Crystal & System & Functional & Remark & Result \\
\hline
N dangling bond (backed by two Si) near the interface of Si$_4$O$_5$N$_2$ on Si(001) & 3.7 Å into the amorphous Si4O5N2 from interface 2, total charge 0, reaction: N• + H2 → N-H + H & RPBE & one path at one site in one model; not checked against measurements & activation energy of the reverse reaction 0.54 eV \\
bare monoclinic HfO2(001) & Cl atom (bonded to Mo, and to Hf of the surface) of intact adsorbed MoO2Cl2, coverage 0.95 per nm² & r²SCAN+rVV10 & the surface is metastable, as it has a lower form; partly dissociated, with a bond stretched by over 18%; at best metastable, as a reacted form is lower; a bond of the surface opens & Cl–Mo bond length 2.67 angstrom; Cl–Hf bond length to the surface 2.52 angstrom; height above the topmost non-hydrogen atom of the adsorbate-free surface 1.8 angstrom \\
the reaction H2O* + Cl* → HCl* + OH* on Si-terminated tetragonal WSi2(112) & - & rev-vdW-DF2 & - & TS O···H distance (bond cleavage) 1.32 angstrom; H–Cl distance in the transition state, forming bond 1.50 angstrom; rigid-slab imaginary frequency at the first-order saddle point, given as a positive number 372 cm^-1; Q$_{ads}$^TS (Bader, net) -0.78 e; zero-point vibrational energy correction to the forward reaction barrier -0.13 eV \\
interstitial Ru in Si-rich a-SiN:H (13 at.% H) & q = 0 e, averaged over the simulation cells & DD-PBE0 on r²SCAN geometries & not checked against measurements; the glass is a bond-switching model & E$_m$ for migration 10 Å away from the lowest-energy site 4.26 eV \\
gaseous GaF3(C2H4)⁺ & doublet, in loosely held pieces, cation of: (ethylene)trifluorogallium & ωB97X-D3(BJ) & - & ZPE 1.591 eV \\
Mn-substituted polar orthorhombic ZrO$_2$ with Mn on 3.12% of cation sites and 1.56% of the O sites vacant to compensate it & zero stress, single Zr$_{31}$MnO$_{63}$ SQS cell, homogeneous polarization switching with polar and spacer layers interchanged & r²SCAN+rVV10 & not checked against measurements & switching barrier E$_b$ 42.1 meV per formula unit; reaction energy of polarization switching, E$_{final}$ − E$_{initial}$, without dopant rearrangement 17.7 meV per formula unit; half the switched polarization along c 50.6 μC cm⁻² \\
diamond cubic silicon & zinc–carbon defect pair (Zn$_{Si}$–C$_{Si}$), charge 0, spin 1, about C3v symmetry, nucleus: Si with 4 Si at 2.35 to 2.37 Å, 2.35 Å from the atom with the most spin, mean of 6 alike & r²SCAN on HSE06 geometries & the isotropic part lacks core polarization & ²⁹Si a$_{iso}$ -5.89 MHz; ²⁹Si dipolar hyperfine coupling T (A∥ = a$_{iso}$ + 2T) -2.36 MHz \\
gas-phase abstraction reaction of Ga(C$_2$H$_5$)$_3$ with OH to give Ga(C$_2$H$_4$)(C$_2$H$_5$)$_2$ and H$_2$O & - & PBE0-D3(BJ)//ωB97X-D3(BJ) & the same calculation in ωB97M-V missed its lab check on activation energies; the saddle lies below the separated products & activation enthalpy ΔH‡ at 298 K for the doublet pathway from isolated reactants -129.0 kJ mol⁻¹ \\